Simulation summary

tetragonal gadolinium molybdate in P-421m by r2SCAN => weighted surface energy γ̄ (Wulff shape) 0.50 J/m2, surface area fraction of the dominant form on the equilibrium crystal shape 67 %, Wulff shape flatness 1, elongation of the Wulff polyhedron 1.13, sphericity of the equilibrium crystal shape 0.89, E_f of a 5 nm nanoparticle -2.617 eV per atom